DFT-PBEsol run on triclinic CuHg2BSe2S2 (space group P1) finished: enthalpy of mixing ΔH_mix from the I-4 end members CuHg2BS4 and CuHg2BSe4 = -0.152 meV atom⁻¹
DFT-PBEsol run on triclinic CuHg2BSeS3 (space group P1) finished: enthalpy of mixing ΔH_mix from the I-4 end members CuHg2BS4 and CuHg2BSe4 = 0.376 meV atom⁻¹